DFT results

According to rev-vdW-DF2, Pt₂S₆SeTeTi₂ (P1, No. 1) (remark: doubtful: it includes the strain energy of another functional's geometry) has a formation energy referenced to the Cm phases of TiPtS₃Se and TiPtS₃Te of -0.094 meV per atom.